Calculated properties

At the ωB97X-D3(BJ) level, gaseous InH(NMe2)2 (name: bis(dimethylamido)hydridoindium) shows a Hirshfeld charge of the indium atom of 0.57 e, a charge from Hirshfeld population analysis on the lone H bound to the central In of -0.13 e and a Hirshfeld charge on each NMe2 ligand of -0.22 e.

According to r²SCAN+rVV10, a C atom (in a molecule with no bond to the surface; bonded to 2 H and 2 C; 0.4 Å above the adsorbate-free surface's top heavy atom; one of 3 alike) of intact adsorbed HexSH on a-SiO2 functionalized with OH at 4.1 groups/nm² (at a coverage of 0.69/nm²) (remark: one small patch, and a learned potential made the glass; the surface is metastable, as it has a lower form) has a bonded C–H distance of 1.10 angstrom and a carbon–carbon bond length of 1.52 angstrom.

At the r²SCAN+rVV10 level, the reaction SiCl2(g) → SiCl2* (addition to dangling bonds; one Si atom bonds to the bare site) at a bare Si atom on 4H-SiC(0001), otherwise H-terminated (adjacent Si-H group, surface supercell of 0.98 nm²) (remark: not checked against measurements) shows a reaction energy ΔE, separated reactants → product of -1.63 eV.

According to optB88-vdW//rev-vdW-DF2, the reaction Ir(Cp)* → Ir* + (Cp)* on Ir(211) (remark: this method puts whole depositions too far uphill) has a reaction energy with each species adsorbed separately of -0.01 eV.

According to optB88-vdW//r²SCAN+rVV10, HfCl4 adsorbed on a full inhibitor layer of (dimethylamino)trimethylsilane (bound by SiMe3(NMe2) + H* → SiC3H9* + C2H7N; 3.9 per nm²) on amorphous Ta2O5 with 4.7 OH per nm² (1.27 nm² cell) (remark: not checked against measurements; one patch of a glass that a learned potential made; the slab has a lower form) has an adsorption energy of the intact molecule, negative when bound of -0.60 eV.

According to ωB97M-V//ωB97X-D3(BJ), the gas-phase ion-pair formation e⁻ + TiF2(NMe2) → TiF(NMe2)⁺ + F⁻ + e⁻ (remark: not checked against measurements) has a thermodynamic threshold energy at 0 K of 9.70 eV.

According to scalar-relativistic CCSD(T), the V + As system (two neutral atoms in free space) (lowest electronic state found, classical scattering, repulsive part of the potential, vs. center-of-mass energy) (remark: not checked against measurements) has a momentum-transfer cross section at 100 eV of 3.78 Å², a momentum-transfer cross section at 300 eV of 2.30 Å², a momentum-transfer cross section at 1000 eV of 1.16 Å² and a momentum-transfer cross section at 3000 eV of 0.583 Å².

At the rev-vdW-DF2 level, HCO(ads) → CH(ads) + O(ads) on Si-terminated IrSi(011) (axes b < a < c) (remark: this method missed its lab check) shows a transition-state energy relative to the adsorbed reactant of 1.26 eV.